{"compound": "K8ZnHgP2As2", "space_group": "Pm", "method": "GGA-PBEsol", "avg. distance from Hg to its 2 NNs [angstrom]": 2.431, "avg. distance from Zn to its 2 NNs [angstrom]": 2.251}